We ran a collision-limit estimate on PBE0-D3(BJ) on the gas-phase reaction GeH2Me2 → GeH2Me + Me (remark: not checked against measurements) and found that its upper limit of log10 k∞ (k∞ in s⁻¹) at 200 °C is -16.9, its upper limit of log10 k∞ (k∞ in s⁻¹) at 300 °C is -10.7 and its upper limit of log10 k∞ (k∞ in s⁻¹) at 400 °C is -6.4. We ran RPBE//rev-vdW-DF2 on the reaction 12 Al3Ti(s) + [Al(N(CH3)2)3]2(g) → 6 AlN(s) + 12 TiC(s) + 32 Al(s) + 18 H2(g) (remark: this method missed its lab check, putting depositions too far uphill) and found that its ΔE_elec of reaction is -6.80 eV, its reaction Gibbs energy at 200 °C with all gaseous species at partial pressures of 1 bar is -20.64 eV, its reaction Gibbs energy at 300 °C with all gaseous species at partial pressures of 1 bar is -22.64 eV and its reaction Gibbs energy at 400 °C with all gaseous species at partial pressures of 1 bar is -24.68 eV. When amorphous InSnZnO with metal composition In:Sn:Zn = 1:1:1 in atomic ratio is calculated with r2SCAN (remark: a learned potential made the glass; not checked against measurements), the In–O bond length (mean) is 2.192 angstrom, the Sn–O bond length (mean) is 2.079 angstrom, the Zn–O bond length (mean) is 2.036 angstrom, the mean first-shell coordination number of In is 5.60, the mean first-shell coordination number of Sn is 5.83 and the mean first-shell coordination number of Zn is 4.35. We ran r²SCAN ΔSCF on r²SCAN+rVV10 geometries on a C atom (bonded to H and 2 C; C-C 1.38 to 1.39 Å; one of 2 alike) of intact adsorbed pyridine on bare (10-10) face of AlN (coverage = 1.08/nm2) (remark: its lab check passed, but had no case like this; less sure, as electrons probably drifted into a level that the hole pulls down) and found that its C 1s binding energy (referenced to the vacuum level of the adsorbate-free surface, calibrated to one measured line) is 290.93 eV. When a surface O atom (bonded to 3 W; level with the surface's top heavy atom; one of 8 alike) of W(110) slab with a p(2×1) array of O adatoms in threefold-coordinated hollows (½ monolayer) is calculated with RPBE ΔSCF on r²SCAN+rVV10 geometries (remark: its lab check passed, but had no case like this), the O 1s core-level binding energy relative to EF (calibrated against one experimental peak) is 530.56 eV. When Cl_S point defect in 1L Janus MoSSe (2H), free-standing is calculated with rev-vdW-DF2 (remark: such values missed their lab check), the (1+/0) defect level above the top of the valence band is 1.13 eV, the donor ionization energy (1+/0) is 0.48 eV, the Fermi-level position of the +1/0 charge-state transition, with the vacuum level as zero is -4.73 eV, the acceptor ionization energy (0/1-) is 1.83 eV, the (0/1-) defect level below the bottom of the conduction band is -0.22 eV and the Fermi-level position of the 0/-1 charge-state transition, with the vacuum level as zero is -4.03 eV. When the reaction BH2* + H* → BH* + H2(g) (elimination from an adsorbed fragment; the group's H leaves with the other site's H) at the two atoms of one dimer (Si-BH2 and Si-H) on otherwise H-covered Si(001)-2×1 (2.36 nm² cell) is calculated with transition-state theory on RPBE//r²SCAN+rVV10 (remark: not checked against measurements), the log10 k (k in s⁻¹) at 400 °C is -5.5, the log10 k (k in s⁻¹) at 600 °C is -1.2, the log10 k (k in s⁻¹) at 800 °C is 1.5 and the log10 k (k in s⁻¹) at 1000 °C is 3.4. When cleavage of hydrogen from surface-bound SiH2Cl2, with SiHCl2 and H both staying adsorbed, on CoSi2(111) terminated by silicon is calculated with RPBE//rev-vdW-DF2 (remark: not checked against measurements), the energy change of the surface reaction, each species adsorbed on its own is -0.76 eV. We ran rev-vdW-DF2 on (CH3)3CN(ads) → CH3C(CH3)N(ads) + CH3(ads) on ε-TaN(10-11) (N termination) (remark: this method missed its lab check) and found that its Ea from the adsorbed reactant is 1.09 eV. When anatase TiO2 with 1 Al for Ti and 1 P for Ti in 16 formula units (lowest arrangement found, stress-free, space group P1) is calculated with r²SCAN+rVV10 (remark: not checked against measurements), the effective CN of Al atoms is 4.9, the maximum Al displacement from the ideal position is 0.39 angstrom, the average length of the bonds to phosphorus is 1.549 angstrom, the min. P bond length is 1.522 angstrom, the effective CN of P atoms is 4 and the maximum P displacement from the ideal position is 0.49 angstrom. We ran r²SCAN+rVV10 on the reaction N2(g) → N2* (addition to dangling bonds; one N atom bonds to each site) at an atom of a step's edge and the lower terrace's nearest (bare C and bare Si) on 4H-SiC(0001) with bilayer-height steps and H termination away from the reaction site (A = 2.62 nm² per surface cell) and found that its ΔZPE of reaction (separated reactants → product) is 0.08 eV. When CH2CHCHCO(ads) → CHCHCHCO(ads) + H(ads) on the Rh(211) surface is calculated with RPBE//rev-vdW-DF2, the Ea from the adsorbed reactant is 0.82 eV and the Ea,app (from the gas-phase reactant) is -0.81 eV. When electron-impact dissociative attachment of SeOF2 gas forming SeOF and F⁻ is calculated with PBE0-D3(BJ)//ωB97X-D3(BJ) (remark: not checked against measurements), the thermodynamic energy threshold E_thr at 0 K is 0.37 eV. When Zn on Ga's site at the intrinsic stacking fault on (111) in GaAs in F-43m (charge -1) is calculated with r2SCAN (remark: not checked against measurements), the dopant segregation energy at the site closest to the fault plane, taken from the side of the polar fault with the lower dopant energy, negative values meaning segregation is favored is 0.013 eV and the dopant segregation energy at the most favorable site near the fault, taken from the side of the polar fault with the lower dopant energy, negative values meaning segregation is favored is 0.003 eV. We ran r²SCAN+rVV10 on amorphous InGaZnO4 with OH (rearranged, 5.2 HCl adsorbed per nm²) (surface area of 1.16 nm² per cell) (remark: a rebuilt layer, which a real surface needn't reach; one patch of a glass that a learned potential made) and found that its vacuum level offset between the modified and unmodified surfaces (modified minus unmodified), referenced to the bulk-like region of the slab is 1.57 eV. When the gas-phase dissociative ionization e⁻ + ZnMe(SMe) → ZnMe + SMe⁺ + 2 e⁻ is calculated with ωB97M-V//ωB97X-D3(BJ) (remark: not checked against measurements), the thermodynamic energy threshold E_thr at 0 K is 12.59 eV. We ran r²SCAN+rVV10 on wurtzite Zn0.67Mg0.33O doped with Li on 8.33% of cation sites and charge-compensated by vacancies on 4.17% of the O sites (zero pressure, one Zn28Mg16Li4O46 SQS, single-domain state) (remark: not checked against measurements) and found that its piezoelectric stress coefficient e33 is 1.46 C/m2, its piezoelectric stress coefficient e31 is -0.56 C/m2, its piezoelectric stress coefficient e15 is -0.44 C/m2 and its thin-film piezoelectric stress constant e31,f (clamped) is -1.39 C/m2. We ran ωB97X-D3(BJ) on gaseous SiH2(nBu)⁺ (singlet, cation of: butyldihydridosilicon) and found that its Hirshfeld charge of the silicon atom is 0.57 e, its Hirshfeld charge on each terminal H atom bonded to the central Si is -0.02 e and its Hirshfeld charge on the butyl ligand is 0.46 e. When SiCl3N(CH3)2 adsorbed on Si-terminated tetragonal MoSi2(112) is calculated with rev-vdW-DF2, the ΔE_ZPE,ads is 0.03 eV, the net atoms-in-molecules (AIM) charge of the adsorbate is -0.03 e, the work function change upon adsorption at one adsorbate per 1.24 nm² is -0.73 eV and the maximum harmonic vibrational wavenumber of the adsorbate is 3038 1/cm. We ran ωB97M-V//ωB97X-D3(BJ) on gaseous Ta(NtBu)Br2 (name: dibromo(tert-butylimido)tantalum) and found that its change in cation energy upon geometry optimization from the neutral structure is -0.39 eV. We ran harmonic transition-state theory on r²SCAN+rVV10//rev-vdW-DF2 on Hf(NH2)Cl2* → Hf(NH2)Cl* + Cl* on Hf/N-terminated HfN(100) (remark: the same calculation in rev-vdW-DF2 missed its lab check on barriers; the program warned about an electronic state) and found that its lg(k_rev/s⁻¹) at 300 °C, site-normalised, unit coverages is 8.4. We ran PW6B95-D3(BJ)//ωB97X-D3(BJ) on the gas-phase reaction MoOF4 + Si(OSiH3)3 → MoOF3 + SiF(OSiH3)3 (second reactant: a molecular model of an E′ centre, which is a threefold Si with an unpaired electron; surface modeled: silica) (remark: not checked against measurements) and found that its ΔrH(298 K) is -258.7 kJ/mol. When an isolated pair of neutral H and Hf atoms (lowest electronic state found) is calculated with scalar-relativistic r²SCAN, the energy of the next electron configuration found above the lowest at 0.35 Å separation is 0.15 eV, the energy of the next electron configuration found above the lowest at 0.4 Å separation is 0.23 eV, the energy of the next electron configuration found above the lowest at 0.45 Å separation is 0.32 eV, the energy of the next electron configuration found above the lowest at 0.5 Å separation is 0.22 eV, the energy of the next electron configuration found above the lowest at 0.6 Å separation is 0.25 eV and the energy of the next electron configuration found above the lowest at 0.7 Å separation is 0.31 eV. We ran ωB97M-V/C-PCM//B3LYP-D4 on the aq. reaction producing SiH2F(OH) + SbH3 from HF + SiH2(OH)(SbH2) (1 molar in pure water, molecules treated as undissociated, explicit solvent omitted) (remark: checked against only a few measurements) and found that its ΔG at 25 °C is -121.6 kJ/mol. We ran r²SCAN+rVV10 on the ligand transfer F* + GaCl3 → Cl* + GaFCl2, which hands Cl to a top Ga atom (originally bonded to 3 F and 2 O) on fluorinated β-Ga2O3 (010) surface with an F coverage of 11.6 nm⁻² (surface area of 1.37 nm² per cell) (remark: the ligand ends on another atom; the surface is metastable, as it has a lower form) and found that its zero-point correction to ΔEr, non-interacting reactants to non-interacting products is 0.00 eV. We ran optB88-vdW//rev-vdW-DF2 on Mo(HBr)(NH)Br2/β-Mo2N(001) (mixed Mo/N termination) (remark: the same calculation in rev-vdW-DF2 missed its lab check; some starts fell apart, so it may be short-lived) and found that its E_f (vs. Mo(s), HBr(g), NH3(g), H2(g)) is -4.15 eV. When an ordered monolayer of the phosphonic acid C4H11O3P (R-PO(OH)2 → RPO3* + H2, R = butyl) on pristine Ru(0001) (coverage 3.17 molecules nm⁻², 1 per surface cell) is calculated with optB88-vdW on rev-vdW-DF2 geometries (remark: not checked against measurements; noisy by about 0.05 eV), the bare-substrate work function is 5.32 eV. We ran LC-ωPBE-D3(BJ)/SMD//B3LYP-D4 with no outer waters on the aqueous conversion of [In(C7H5O3)(OH)(H2O)4]⁺ (octahedral, singlet, ligand bound by 1 carboxyl O, protonated at phenolic O) to [In(C7H4O3)(H2O)4]⁺ (octahedral, singlet, ligand bound by 1 carboxyl O and 1 phenolic O) (balanced by liquid water; ligand, in any protonation state: salicylate) (remark: not checked against measurements) and found that its standard ΔG at 25 °C is -1.3 kJ/mol. We ran HSE06 (relaxed in HSE06) on a substitutional fluorine impurity (F_O) in an amorphous oxide of In and Ga in the atomic ratio 1:1 (n-type limit (EF at the CBM), chemical potentials set by ½F2 and ½O2, original first shell of the O site: Ga at 2.02 Å, In at 2.09, 2.17 and 2.33 Å) (remark: a learned potential made the glass; not checked against measurements; one site in one model; the ion has left its site, so it's more like an interstitial near a neutral vacancy) and found that its energy of formation for charge state -1 is -0.01 eV. We ran PBE0-D4//rev-vdW-DF2 on gaseous CuC14H25N2O in the saturated vapor over solid Cu2(C14H25N2O)2 (C14H25N2O has SMILES COC(=NC1CCCCC1)[N-]C1CCCCC1) (molecular crystal, space group P21/c, 2 formula units per primitive cell) (remark: the same calculation in rev-vdW-DF2 missed its lab check on differences between like compounds; melting and decomposition are ignored; this method overstates metal-organics' vapor pressures, on average over tenfold; a very soft mode may overstate the entropy and pressure) and found that its vapour-phase mole fraction at the temperature where the vapour pressure reaches 1 Torr is 2.7e-20. When rutile TiO2 with 2 N for O and 1 O vacancy in 8 formula units (lowest arrangement found, stress-free, space group Imm2, the ideal rutile cell's axes a ≤ b) is calculated with PBEsol (remark: the same calculation in r2SCAN+rVV10 missed its lab check; undoped rutile TiO2 comes out much too soft), the frequency of the soft mode polarized along a is 115 1/cm, the soft-mode frequency (E ∥ b) is 115 1/cm, the wavenumber of the soft transverse optical phonon polarised along c is 121 1/cm, the fractional soft-mode contribution to ε_ion along a is 0.21, the relative contribution of the soft mode to the lattice dielectric constant along b is 0.21 and the relative weight of the soft mode in the phonon part of the permittivity (E ∥ c) is 0.56. When the reaction Si(CH3)2(OC(CH3)(CHC(CH3)(O)))* → Si(CH3)(OC(CH3)(CHC(CH3)(O)))* + CH3* on Mo(110) is calculated with r²SCAN+rVV10//rev-vdW-DF2 (remark: the same calculation in rev-vdW-DF2 missed its lab check), the Ea from the adsorbed reactant is 0.46 eV.